Calculated properties

Formula	Space group	System	Method	Remark	Result
Ge2SiC	#8	-	optB86b-vdW	-	average DOS within approximately ±0.4 eV of the Fermi level 0.081 states/eV per atom
In2SbBi	P4mm	neutral Bi-on-In antisite, 32-atom cell	vdW-DF-C09	-	average DOS within approximately ±0.4 eV of the Fermi level 0.317 states/eV per atom
Si4Ge3Sn	#156	-	DFT-PBEsol	-	average DOS within approximately ±0.4 eV of the Fermi level 0.084 states/eV per atom
Mo	-	-	vdW-DF-cx	-	average DOS within approximately ±0.4 eV of the Fermi level 0.668 states/eV per atom
Hf-Th-Pd compound HfTh3Pd12	#164	-	DFT-PBEsol	-	average DOS within approximately ±0.4 eV of the Fermi level 0.222 states/eV per atom; formation energy referenced to the P63/mmc phases of ThPd3 and HfPd3 6.778 meV per atom
Au-In compound AuIn	#6	-	DFT-PBEsol	-	average DOS within approximately ±0.4 eV of the Fermi level 0.327 states/eV per atom
CuGaS2	Cm	under -1% of biaxial strain in the (10-10) plane	DFT (LDA)	-	average DOS within approximately ±0.4 eV of the Fermi level 0.161 states/eV per atom
Pb2Si3Ge5	C2	-	DFT-PBEsol	-	average DOS within approximately ±0.4 eV of the Fermi level 0.070 states/eV per atom
GaAlNAs	#156	substitutional Fe impurity at the Ga site (4-fold site), substituted fraction x = 1/8	DFT-r2SCAN	-	average DOS within approximately ±0.4 eV of the Fermi level 0.133 states/eV per atom; spin polarisation in the vicinity of the Fermi level -19.13 %; cell spin magnetic moment 2.958 Bohr magnetons; maximum local spin moment 2.556 Bohr magnetons
Ta	Im-3m	-	WC	-	average DOS within approximately ±0.4 eV of the Fermi level 1.266 states/eV per atom
titanium cobalt nickel silicide (Ti2CoNiSi8)	#65	substitutional Sc impurity at the Ti site, substituted fraction x = 1/4	DFT (LDA)	-	average DOS within approximately ±0.4 eV of the Fermi level 0.390 states/eV per atom
beta-tin Si	#141	-	DFT (LDA)	doubtful: the k-mesh, or the interpolation on it, may be too coarse	average DOS within approximately ±0.4 eV of the Fermi level 0.392 states/eV per atom
Ta2Se3Te	P3m1	-	DFT (LDA)	-	average DOS within approximately ±0.4 eV of the Fermi level 0.586 states/eV per atom
SnGe4Si	#156	neutral Sn-on-Ge antisite defect (next to 3 Ge and 1 Sn), 24 atoms/cell	DFT-r2SCAN	-	average DOS within approximately ±0.4 eV of the Fermi level 0.051 states/eV per atom
In-Cu compound In2Cu	#225	-	DFT-PBEsol	doubtful	average DOS within approximately ±0.4 eV of the Fermi level 0.318 states/eV per atom
Fe7Co4Ni3	P4/mmm	Mn substituting for Fe (site 1 of 4), 14.3% Mn	DFT-PBE	-	average DOS within approximately ±0.4 eV of the Fermi level 0.942 states/eV per atom; spin polarisation in the vicinity of the Fermi level -56.99 %; cell spin magnetic moment 29.25 Bohr magnetons; maximum local spin moment 3.228 Bohr magnetons